Calculated properties

Crystal  System  Theory  Remark  Result
amorphous SiO2 with 4.1 F per nm²  C atom (bonded to 3 H and C; one of 2 alike) of intact adsorbed Hf(MeCp)2Me(OMe), coverage 0.69 per nm²  HSE06 ΔSCF on r2SCAN+rVV10 geometries  its lab check passed, but had no case like this; one small patch, and a learned potential made the glass; the surface is metastable, as it has a lower form; partly dissociated, with a bond stretched by over 18%  C 1s binding energy (referenced to the vacuum level of the adsorbate-free surface, calibrated to one measured line) 290.75 eV
ZnO(10-10) (wurtzite), hydroxylated, with 3.0 terminal OH/nm², 3.0 bridging OH/nm² and 3.0 H₂O/nm²  C atom (in C9H21O3Ti; bonded to 3 H and C; one of 6 alike) of the adsorbed product of the step O-H* + Ti(OiPr)4 → O-Ti(OiPr)3* + iPrOH, θ = 0.75 nm⁻²  PBEsol ΔSCF on r2SCAN+rVV10 geometries  its lab check passed, but had no case like this; the product may have lower forms  C 1s binding energy (referenced to the vacuum level of the adsorbate-free surface, calibrated to one measured line) 289.52 eV
bare RuAl(110)  C atom (bonded to 3 C, and to Ru of the surface) of intact adsorbed (2,4-dimethylpentadienyl)(ethylcyclopentadienyl)ruthenium, coverage 1.00 per nm²  RPBE ΔSCF on r2SCAN+rVV10 geometries  its lab check passed, but had no case like this; partly dissociated, with a bond stretched by over 18%  binding energy of the C 1s photoemission line (zero at the Fermi level, calibrated using one measured line) 284.66 eV
Si(100)-(2×1), with one OH and one H on each dimer, and every OH on the same side of the row  C atom (in a molecule with no bond to the surface; bonded to 3 H and N; one of 2 alike) of intact adsorbed HNMe2, coverage 0.85 per nm²  PBEsol ΔSCF on r2SCAN+rVV10 geometries  the surface is metastable, as it has a lower form  C 1s binding energy (referenced to the vacuum level of the adsorbate-free surface, calibrated to one measured line) 290.38 eV
β-Si₃N₄(0001) surface with 6.0 NH₂ and 6.0 NH groups per nm²  C atom (in C12H29N3Ta; bonded to N and 3 C) of the adsorbed product of the step N-H* + Ta(NtBu)(NEt2)3 → N-Ta(NtBu)(NEt2)2* + HNEt2, θ = 0.67 nm⁻²  r2SCAN ΔSCF on r2SCAN+rVV10 geometries  its lab check passed, but had no case like this; the product may have lower forms  C 1s binding energy (referenced to the vacuum level of the adsorbate-free surface, calibrated to one measured line) 290.12 eV
Ru(0001), with a quarter layer of O in hcp hollows (2×2)  C atom (bonded to O and 3 C; one of 4 alike) of intact adsorbed Hf(OtBu)4, coverage 0.57 per nm²  PBEsol ΔSCF on r2SCAN+rVV10 geometries  its lab check passed, but had no case like this; a bond of the surface opens  binding energy of the C 1s photoemission line (zero at the Fermi level, calibrated using one measured line) 286.23 eV
clean rutile TiO₂(110)  C atom (in C6H14N; bonded to H, N and 2 C; one of 2 alike) of the adsorbed product of the step SiH3(NiPr2) → SiH3* + NiPr2*, θ = 0.87 nm⁻²  PBEsol ΔSCF on r2SCAN+rVV10 geometries  its lab check passed, but had no case like this; the product may have lower forms  C 1s binding energy (referenced to the vacuum level of the adsorbate-free surface, calibrated to one measured line) 291.22 eV
bare Co(0001)  C atom (bonded to 3 H and C; one of 3 alike) of intact adsorbed NEt3, coverage 1.19 per nm²  r2SCAN ΔSCF on r2SCAN+rVV10 geometries  its lab check passed, but had no case like this; the hole is probably overscreened in this small cell  binding energy of the C 1s photoemission line (zero at the Fermi level, calibrated using one measured line) 284.73 eV
clean (010) face of orthorhombic NiSi (Pnma, shortest axis b)  C atom (bonded to 3 H and C; one of 4 alike) of intact adsorbed Hf(NEtMe)4, θ = 0.44 nm⁻²  PBEsol ΔSCF on r2SCAN+rVV10 geometries  its lab check passed, but had no case like this; the thin slab distorts; the surface is metastable, as it has a lower form; a charge-transfer final state, so the main line may lie higher  binding energy of the C 1s photoemission line (zero at the Fermi level, calibrated using one measured line) 285.98 eV
hydroxylated alpha-phase Al₂O₃ (0001) with 15.3 × 10¹⁴ bridging OH groups per cm²  C atom (in a molecule with no bond to the surface; bonded to 3 H and C) of intact adsorbed BuPO3H2, θ = 0.73 nm⁻²  HSE06 ΔSCF on r2SCAN+rVV10 geometries  its lab check passed, but had no case like this  C 1s binding energy (referenced to the vacuum level of the adsorbate-free surface, calibrated to one measured line) 289.84 eV
pristine NiAl (110) facet  C atom (bonded to H, 2 C and Mg; one of 5 alike) of adsorbed MgCp2 (with a ligand detached from its metal), θ = 1.08 nm⁻²  RPBE ΔSCF on r2SCAN+rVV10 geometries  its lab check passed, but had no case like this; partly dissociated, with a bond stretched by over 18%  binding energy of the C 1s photoemission line (zero at the Fermi level, calibrated using one measured line) 284.20 eV
clean β-Ga₂O₃(010) slab  C atom (in C4H10AlO; bonded to 3 H and Al) of reacted AlMe2(OiPr) (split into C4H10AlO (on Ga and O) and CH3 (on Ga)), θ = 0.73 nm⁻²  r2SCAN ΔSCF on r2SCAN+rVV10 geometries  its lab check passed, but had no case like this; the surface is metastable, as it has a lower form; other products may be lower  C 1s binding energy (referenced to the vacuum level of the adsorbate-free surface, calibrated to one measured line) 288.69 eV
clean (111) facet of bixbyite-structured In₂O₃  C atom (bonded to 3 H and C) of intact adsorbed EtOH, θ = 0.56 nm⁻²  PBEsol ΔSCF on r2SCAN+rVV10 geometries  -  C 1s binding energy (referenced to the vacuum level of the adsorbate-free surface, calibrated to one measured line) 290.47 eV
pristine In₀.₅Ga₀.₅As (110) facet  C atom (in C2H6Ga; bonded to 3 H and Ga; one of 2 alike) of reacted GaMe3 (split into C2H6Ga (on As) and CH3 (on Ga)), θ = 0.69 nm⁻²  PBEsol ΔSCF on r2SCAN+rVV10 geometries  its lab check passed, but had no case like this; the alloy is an ordered stand-in; other products may be lower  C 1s binding energy (referenced to the vacuum level of the adsorbate-free surface, calibrated to one measured line) 288.70 eV
pristine TiN (100) facet  C atom (in CH3; bonded to 3 H, and to Ti of the surface) of the adsorbed product of the step GaMe3 → GaMe2* + Me*, θ = 0.86 nm⁻²  PBEsol ΔSCF on r2SCAN+rVV10 geometries  its lab check passed, but had no case like this; the program warned about the relaxation's electronic state; the product may have lower forms  binding energy of the C 1s photoemission line (zero at the Fermi level, calibrated using one measured line) 283.07 eV
hydroxyl-covered monoclinic ZrO₂(-111) with a bridging OH density of 4.5 × 10¹⁴ cm⁻²  C atom (bonded to 3 H and N; one of 6 alike) of intact adsorbed HfCp(NMe2)3, θ = 0.75 nm⁻²  PBEsol ΔSCF on r2SCAN+rVV10 geometries  its lab check passed, but had no case like this; partly dissociated, with a bond stretched by over 18%; at best metastable, as a reacted form is lower; a bond of the surface opens  C 1s binding energy (referenced to the vacuum level of the adsorbate-free surface, calibrated to one measured line) 289.59 eV
pristine Cu₂O (111) facet  C atom (bonded to H and 2 C, and to Cu of the surface) of intact adsorbed hexafluoroacetylacetone (enol), θ = 0.81 nm⁻²  HSE06 ΔSCF on r2SCAN+rVV10 geometries  its lab check passed, but had no case like this; another termination may be more stable; the surface is metastable, as it has a lower form; includes a rearrangement of the slab; at best metastable, as a reacted form is lower  C 1s binding energy (referenced to the vacuum level of the adsorbate-free surface, calibrated to one measured line) 289.65 eV
bare, distorted (100) surface of cubic TaN  C atom (bonded to 3 H and C) of intact adsorbed EtCOOH, θ = 0.65 nm⁻²  PBEsol ΔSCF on r2SCAN+rVV10 geometries  its lab check passed, but had no case like this; the thin slab distorts; the surface is metastable, as it has a lower form; the slab is probably too thin, so it may be 0.4 eV off; at best metastable, as a reacted form is lower  binding energy of the C 1s photoemission line (zero at the Fermi level, calibrated using one measured line) 285.70 eV
bare Rh(111)  C atom (bonded to 3 H and C; one of 3 alike) of intact adsorbed tBuOH, coverage 1.01 per nm²  RPBE ΔSCF on r2SCAN+rVV10 geometries  its lab check passed, but had no case like this  binding energy of the C 1s photoemission line (zero at the Fermi level, calibrated using one measured line) 284.54 eV
H–Ge(100)(2×1) with one Ge–H bond per dimer atom  C atom (in C6H14N; bonded to 3 H and C; one of 4 alike) of the adsorbed product of the step Ge-H* + SiH3(NiPr2) → Ge-NiPr2* + SiH4, θ = 0.78 nm⁻²  PBEsol ΔSCF on r2SCAN+rVV10 geometries  the product may have lower forms  C 1s binding energy (referenced to the vacuum level of the adsorbate-free surface, calibrated to one measured line) 289.05 eV
bare monoclinic-phase HfO₂ (-111) substrate  C atom (in C8H24N4Ta; bonded to 3 H and N; one of 8 alike) of the adsorbed product of the step Ta(NMe2)5 → Ta(NMe2)4* + NMe2*, θ = 0.76 nm⁻²  HSE06 ΔSCF on r2SCAN+rVV10 geometries  its lab check passed, but had no case like this; the product may have lower forms  C 1s binding energy (referenced to the vacuum level of the adsorbate-free surface, calibrated to one measured line) 290.96 eV
bare Pt(111)  C atom (in C2H5Al; bonded to 3 H and C) of reacted AlEt3 (split into C2H5Al (on Pt) and 2 × C2H5 (on Pt)), coverage 0.94 per nm²  r2SCAN ΔSCF on r2SCAN+rVV10 geometries  its lab check passed, but had no case like this; other products may be lower; a charge-transfer final state, so the main line may lie higher  binding energy of the C 1s photoemission line (zero at the Fermi level, calibrated using one measured line) 284.33 eV
hydroxylated hexagonal La₂O₃(0001) with a surface OH concentration of 10.0 × 10¹⁴ cm⁻²  C atom (bonded to 2 O and C, and to O of the surface) of intact adsorbed acetic acid, θ = 0.83 nm⁻²  HSE06 ΔSCF on r2SCAN+rVV10 geometries  its lab check passed, but had no case like this; one of several forms of this termination; the surface is metastable, as it has a lower form; at best metastable, as a reacted form is lower; a bond of the surface opens; a little less sure, as it converged slowly  C 1s binding energy (referenced to the vacuum level of the adsorbate-free surface, calibrated to one measured line) 292.78 eV
unpassivated diamond (100) 2×1 with symmetric dimers  surface C atom (bonded to 3 C, and to O of the adsorbate; 0.1 Å above the adsorbate-free surface's top heavy atom) beside reacted EtOH (split into C2H5O (on C) and H (on C)), θ = 0.99 nm⁻²  PBEsol ΔSCF on r2SCAN+rVV10 geometries  other products may be lower  C 1s binding energy (referenced to the vacuum level of the adsorbate-free surface, calibrated to one measured line) 292.01 eV; C 1s BE shift from the substrate signal 0.95 eV